DFT results

Fe₃CoB₄ (No. 6), double counting: fixed, bands: r2scan, kelvin: 1200; r²SCAN+DMFT at 1200 K with a fixed double counting, paramagnetic, with an assumed rate for phonons; DMFT resistivity in the paramagnetic state at 1200 K 163 micro-ohm cm; Seebeck coefficient S of the paramagnetic phase at T = 1200 K from DMFT 35 uV/K